DFT results

Q: What does PBEsol give for the band of the bend of SiH bonded to three Si (4 modes per cell) at the reacting site after the step Cl* + H* → HCl(g) (at two bonded surface atoms (Ge-Cl and Ge-H)) on otherwise hydrogen-terminated Si(110) surface (simulation cell of 1.3 nm²) (remark: not checked against measurements; the product may have lower forms; rough, from few k-points)?
A: The absolute IR intensity A per cell (E ∥ surface, both directions summed) is 1200 km/mol.

Q: What does HSE06-D3(BJ) give for the band of the Si-N stretch of NH2 bonded to Hf and Si (mixed with the motion of the slab's own bonds; 2 modes per cell) at the reacting site after the step N-H* + HfCl4 → N-HfCl3* + HCl on (101)-oriented alpha-cristobalite SiO2 with 4.9 surface NH2 sites per nm² (simulation cell of 1.6 nm²) (remark: not checked against measurements; one of several forms of this termination; the product may have lower forms)?
A: The infrared intensity per cell for polarization perpendicular to the surface is 76 km/mol.